Simulation summary

Task: estimate the DFT-PBEsol result for Sn4Zn2S3Se3 (space group C2/m) (at 6 GPa).
Answer: near-Fermi-level density of states (DOS, window half-width ≈ 0.4 eV) 0.211 states/eV per atom

Task: estimate the DFT-PBEsol result for NbMo3S4Se4 (space group P-6m2).
Answer: near-Fermi-level density of states (DOS, window half-width ≈ 0.4 eV) 0.225 states/eV per atom

Q: What does DFT (LDA) give for Sn2WMoSe8 (space group P3m1) (+2.25% [0001]/[1-100] shear strain)?
A: The near-Fermi-level density of states (DOS, window half-width ≈ 0.4 eV) is 0.296 states/eV per atom.

Task: estimate the DFT-PBEsol result for Zr3NbAl2C2 (space group P-3m1) (P-3m1-type order, 17% pairs of dissimilar atoms).
Answer: near-Fermi-level density of states (DOS, window half-width ≈ 0.4 eV) 0.405 states/eV per atom and energy difference ΔE with respect to the P3m1 ordered configuration -0.048 meV/atom

Q: What does DFT-HSE06 give for NbVS2Se2 (space group P-3m1) (NSP calculation)?
A: The near-Fermi-level density of states (DOS, window half-width ≈ 0.4 eV) is 0.503 states/eV per atom.

Q: What does DFT (LDA) give for 4Hc-TaSe2 (space group P63mc)?
A: The near-Fermi-level density of states (DOS, window half-width ≈ 0.4 eV) is 0.683 states/eV per atom.

Q: What does DFT-r2SCAN give for SrLaAgZn (space group Pm)?
A: The near-Fermi-level density of states (DOS, window half-width ≈ 0.4 eV) is 0.885 states/eV per atom.

Task: estimate the DFT-r2SCAN result for InNiF6 (space group R-3) (ferromagnetic).
Answer: near-Fermi-level density of states (DOS, window half-width ≈ 0.4 eV) 0.311 states/eV per atom, spin polarization P close to the Fermi level 98.66 % and maximum atom-resolved spin moment 0.961 μB

Task: estimate the DFT-PBEsol result for Ba3Sr3Pb2SbGe3 (space group C2) (biaxially strained by +2% in the (010) plane).
Answer: near-Fermi-level density of states (DOS, window half-width ≈ 0.4 eV) 0.556 states/eV per atom, elastic strain energy 5.867 meV/atom and ⟨σ∥⟩ (tension positive) 1.331 GPa

Q: What does r2SCAN-L give for VMo3B4 (space group P-1)?
A: The near-Fermi-level density of states (DOS, window half-width ≈ 0.4 eV) is 0.516 states/eV per atom.

Task: estimate the HSEsol result for IrPtNi4Si6 (space group Pmm2).
Answer: near-Fermi-level density of states (DOS, window half-width ≈ 0.4 eV) 0.165 states/eV per atom

Q: What does DFT (LDA) give for Ti2TaMoS8 (space group Pmm2)?
A: The near-Fermi-level density of states (DOS, window half-width ≈ 0.4 eV) is 0.487 states/eV per atom.

Q: What does WC give for CrAu6In (space group P4/mmm) (no spin)?
A: The near-Fermi-level density of states (DOS, window half-width ≈ 0.4 eV) is 1.117 states/eV per atom.

Task: estimate the DFT (LDA) result for TaAs (space group Cmcm).
Answer: near-Fermi-level density of states (DOS, window half-width ≈ 0.4 eV) 0.487 states/eV per atom

Task: estimate the optB88-vdW result for Ba4Cu2Au (space group P1) (P1 atomic arrangement).
Answer: near-Fermi-level density of states (DOS, window half-width ≈ 0.4 eV) 0.674 states/eV per atom

Q: What does DFT-r2SCAN give for Ag8Al3Ga3 (space group Pm) (Pm-type order, 42% pairs of dissimilar atoms)?
A: The near-Fermi-level density of states (DOS, window half-width ≈ 0.4 eV) is 0.270 states/eV per atom and the E − E(Pm order, 67% unlike pairs) is -2.490 meV/atom.